SiF3CH3 on the (111) surface of iridium was studied in rev-vdW-DF2 (remark: this method missed its lab check), where its E_ads (negative if bound) equals -0.29 eV and its formation energy with CH4(g), SiH4(g), HF(g) and H2(g) as reference species equals -4.16 eV.

A Co atom occupying a Si lattice site (Co_Si) in Si2ON2 [Cmc21] (using elemental reference phases for the atomic chemical potentials) was studied in HSE06 (remark: a hybrid suits this metal reservoir poorly; not checked against measurements), where its formation energy for E_F in the middle of the band gap equals 4.26 eV, its most stable charge state with the Fermi level at midgap equals -1 e, its formation energy at the VBM for charge state +1 equals 6.12 eV, its formation energy at the VBM for charge state 0 equals 6.25 eV, its formation energy at the VBM for charge state -1 equals 7.56 eV and its formation energy at the VBM for charge state -2 equals 11.09 eV.

gaseous CCl2BrI (name: bromodichloroiodomethane) was studied in ωB97M-V//ωB97X-D3(BJ), where its proportion of I 5p character in the vertically ionised molecular orbital equals 82 %, its proportion of Br 4p character in the vertically ionised molecular orbital equals 15 % and its hole-orbital RMS radius (vertical ionisation) equals 1.9 Å.

Within r²SCAN+rVV10, SiH3(NiPr2) on a free-standing WSe2 monolayer (adsorbed as the whole molecule, 0.66 per square nanometre) is found to have a nearest nonbonded approach of adsorbate H to surface Se of 3.07 Å.

the WClBr2 + Cl channel of gas-phase WCl2Br2 dissociation was studied in CCSD(T)//ωB97X-D3(BJ) (remark: not checked against measurements), where its BDE(0 K) equals 3.78 eV.

An O atom (bonded to 1 Zn at 2.06 Å and 3 Hf at 2.15 to 2.20 Å; 4.7 Å from the defect's centre; 2.6 Å into the amorphous HfO2 from the interface) at an O vacancy (charge +2; 5.8 Å into the amorphous HfO2 from the interface) in a stack of a-HfO2-coated a-InGa3Zn2O8 was studied in PBEsol ΔSCF on HSE06 geometries (remark: atoms' shifts narrowly missed their lab check; one small model of the interface), where its ΔBE (O 1s, same atom, with defect minus without) equals 0.86 eV, its initial-state part of the defect-induced O 1s BE shift (same atom, with vs. without the defect) equals 0.87 eV and its ΔE_B^final(O 1s), screening term only, vs. the same atom without the defect equals -0.01 eV.

*CH3N(CH3)CH2CHN(CH3)CH3 → *CH3N(CH3)CHCHN(CH3)CH3 + *H over Co(0001) was studied in harmonic transition-state theory on rev-vdW-DF2 (remark: this method missed its lab check on barriers), where its log10 of the rate constant of the forward reaction in s⁻¹ at 200 °C equals 9.7, its log10 of the rate constant of the forward reaction in s⁻¹ at 300 °C equals 10.3, its log10 of the rate constant of the forward reaction in s⁻¹ at 400 °C equals 10.7 and its log10 of the backward rate constant in site⁻¹ s⁻¹ at 300 °C and unit coverages equals 6.7.

Within r²SCAN+rVV10, an unsupported 6-cation-layer slab model of the rutile (P42/mnm) SnO2 (100) surface (2×1 supercell, 2 × (NH substituted for O) per 30 Å² cell on each surface) (remark: not checked against measurements; sensitive to the arrangement of H) is found to have a ⟨M–O⟩ bond length of 3-coordinated O at the lower-vacuum-level termination of 2.06 Å and an average Bader charge Q_B of oxygen with 3 neighbouring cations at the face where the vacuum level is lower of -1.30 e.

Within DD-r²SCAN + one-dimensional multiphonon theory with HSE06 coupling, Re on Si's site in diamond cubic Si [Fd-3m] (net spin 1 μB at charge 0 and 0 μB at charge -1) (remark: from an extrapolated curve; other routes probably dominate; depends on where the coupling is taken; such values missed their lab check badly, and real capture can be far faster) is found to have a hole capture cross section by direct multiphonon emission at room temperature for the defect in charge state -1 of 2.4e-23 cm².

Within HSE06 on r²SCAN geometries, an O atom (bonded to 1 Ga and 2 Zn; 3.47 Å from the defect) at interstitial H (charge +1; as a hydroxyl; nearest metals Ga at 2.3 Å, Zn at 2.5 Å, Zn at 2.6 Å, Ga at 2.6 Å and Zn at 2.8 Å) in non-crystalline InGaZnO4 formed by cooling at 270 kelvin per picosecond (remark: such values missed their lab check; a learned potential made the glass; includes a lasting rearrangement of the glass) is found to have a C_Q(¹⁷O) of 4.41 MHz.

Within r²SCAN+rVV10, a free-standing α-PbO2-type (Pbcn) GeO2(100) slab with 6 cation layers (indices based on a 4.3 × 5.3 × 4.8 Å unit cell, bare surfaces) (remark: not checked against measurements) is found to have an avg. bond length (cation layer no. 1 from the surface, top/bottom avg.) of 1.837 Å, an avg. bond length (cation layer no. 2 from the surface, top/bottom avg.) of 1.885 Å and an avg. bond length (cation layer no. 3 from the surface, top/bottom avg.) of 1.891 Å.

Within r2SCAN, an O atom (bonded to 2 In and 1 Ga at 1.83 to 2.38 Å) in In-Ga-Zn oxide (amorphous, 5:1:3 metal atomic ratio) (quenched structure 2, no defects) (remark: such values missed their lab check; a learned potential made the glass) is found to have a C_Q(¹⁷O) of 4.52 MHz and an EFG tensor asymmetry of 0.52.

Within scalar-relativistic PBE0, the isolated neutral Sb–Tl diatomic system (lowest state found, impact parameter b = 0, vs. E_cm) (remark: not checked against measurements) is found to have a classical turning point at 300 eV of 1.038 Å, a classical turning point at 1000 eV of 0.777 Å and a classical turning point at 3000 eV of 0.571 Å.

Within transition-state theory on HSE06-D3(BJ)//r²SCAN+rVV10, the reaction OH* + AcOH → OAc* + H2O (AcOH = acetic acid) on native oxide of tungsten, modeled as amorphous WO3 with 4.1 OH per nm² (1.46 nm² surface unit cell, gas-phase pressure of 10 Pa) (remark: r2SCAN+rVV10 missed its lab check on sticking probabilities; from a constrained structure, not a true saddle; one patch of a glass that a learned potential made; with estimated vibrations) is found to have a log10 of the site-normalized net reaction rate in s⁻¹ at 150 °C, with competing channels neglected of -1.5, a log10 of the site-normalized net reaction rate in s⁻¹ at 250 °C, with competing channels neglected of -1.1, a log10 of the site-normalized net reaction rate in s⁻¹ at 350 °C, with competing channels neglected of -0.8 and a log10 of the site-normalized net reaction rate in s⁻¹ at 450 °C, with competing channels neglected of -0.6.

H_i near the interface of Al0.25Ga0.75N grown pseudomorphically on GaN(0001) (in the GaN layer, 2.7 Å from its Ga-polar (0001) boundary with Al0.25Ga0.75N (interface 1), +1 state bonded to 1 N, -1 state to 3 Ga) was studied in TASK (remark: one site in one model; one charge is only metastable; its depth differs with its charge; the same calculation in HSE06 missed its lab check), where its +1/0 trap level above the GaN valence band edge equals 3.41 eV.

The reaction O-H* + Hf(NMe2)4 → O-Hf(NMe2)3* + HNMe2 (Hf(NMe2)4 = tetrakis(dimethylamido)hafnium) at a full inhibitor layer of chlorotrimethylsilane (bound by SiMe3Cl + H* → SiC3H9* + HCl; 2.5 per nm²), less one molecule per cell, on amorphous HfO2 with 6.7 OH/nm² (1.19 nm² surface unit cell, gas-phase pressure of 10 Pa) was studied in transition-state theory on r²SCAN+rVV10 (remark: not checked against measurements; from a constrained structure, not a true saddle; one patch of a glass that a learned potential made; with estimated vibrations), where its log10 of the site-normalized net reaction rate in s⁻¹ at 150 °C, with competing channels neglected equals 4.1, its log10 of the site-normalized net reaction rate in s⁻¹ at 250 °C, with competing channels neglected equals 4.1 and its log10 of the site-normalized net reaction rate in s⁻¹ at 350 °C, with competing channels neglected equals 3.6.

Within rev-vdW-DF2, atomic hydrogen overlayer on the molybdenum (321) surface (surface cell area 1.11 nm²) is found to have a work function at a coverage of 16.2 per nm² of 5.18 eV, a mean atoms-in-molecules (Bader) net charge per adsorbate at 16.2 per square nanometre of -0.41 e, a work function at a coverage of 21.6 per nm² of 5.23 eV, a mean atoms-in-molecules (Bader) net charge per adsorbate at 21.6 per square nanometre of -0.38 e, a work function at a coverage of 23.4 per nm² of 5.21 eV and a mean atoms-in-molecules (Bader) net charge per adsorbate at 23.4 per square nanometre of -0.36 e.

The reaction C6H6 → C6H5* + H* (by C-H scission) on bare W(110) (1.13 nm² cell) was studied in rev-vdW-DF2//r²SCAN+rVV10 (remark: r2SCAN+rVV10 missed its lab check on barriers), where its activation barrier from the adsorbed state equals 0.84 eV and its apparent activation energy relative to the separated reactants equals -1.66 eV.

Within PBE0-D3(BJ) on r²SCAN+rVV10 geometries, the reaction P-O + H2 → P-H + H-O of one molecule with one P-O bond in P-doped amorphous SiO2 (PSG) with eight Si atoms for every P atom (simulation cell Si32P4O74) (at one 1.55 Å bond between the attacked P (bonded to 4 O) and the leaving O (bonded to 1 P and 1 Si, bond angle 147°), selected for its low transition state) (remark: the glass is a bond-switching model) is found to have a theoretical Γ-point band gap of the cell before the molecule is introduced of 7.79 eV, a theoretical supercell band gap at Γ with the unreacted molecule nearby of 7.82 eV and a theoretical E_g(Γ) of the product cell of 7.88 eV.

Within rev-vdW-DF2, an antiparallel MoSe2-on-WSe2 heterobilayer with AbA BaB stacking (bottom-to-top site notation, anions capitalized, strained to a shared in-plane lattice, under an external field D/ε0 along the layer normal, positive from bottom to top, ions frozen) (remark: not checked against measurements) is found to have an α_⊥/(ε_0A) (electronic polarizability normalized by area A, slope of potential step vs. field) of 11.35 Å.

Within scalar-relativistic r²SCAN, the isolated neutral O–Pb diatomic system (spin treatment: unrestricted, state: lowest found) is found to have an excess of α over β electrons at an interatomic distance of 0.5 Å of 2, an excess of α over β electrons at an interatomic distance of 0.6 Å of 2, an excess of α over β electrons at an interatomic distance of 0.7 Å of 2, an excess of α over β electrons at an interatomic distance of 0.8 Å of 2, an excess of α over β electrons at an interatomic distance of 0.9 Å of 2 and an excess of α over β electrons at an interatomic distance of 1 Å of 2.

Within HSE06, NbPd2 [Immm] (relaxed using the r2SCAN functional, a the shortest axis and c the longest) is found to have a resistivity–mean free path product for transport along a, constant-λ approximation of 6.37 ×10⁻¹⁶ Ω m², a b-axis ρ₀λ figure of merit in the constant-mean-free-path approximation of 8.30 ×10⁻¹⁶ Ω m², a ρλ along the c axis at constant λ of 15.4 ×10⁻¹⁶ Ω m² and a resistivity scaling figure of merit ρλ (constant-λ approximation, from orientation-averaged σ) of 8.76 ×10⁻¹⁶ Ω m².

wz-AlN:Mg,Ti with 8.33% Mg and 8.33% Ti as percentages of all cation sites ((0001) thin film under +1% biaxial strain, one quasirandom Al40Mg4Ti4N48 supercell, monodomain state) was studied in r²SCAN+rVV10 (remark: this method missed its lab check), where its d33,f (clamped film, out-of-plane) equals 7.38 pm/V.

The reaction Hf* + 4 F* + HBr(g) → Hf vacancy + HfF3Br(g) + HF(g) at a top Hf atom (originally bonded to 6 F) on amorphous HfF4 (1.39 nm² surface cell) was studied in RPBE//r²SCAN+rVV10 (remark: r2SCAN+rVV10 missed its lab check on which materials etch; one site of one small amorphous model), where its net reaction energy per atom removed equals 0.93 eV.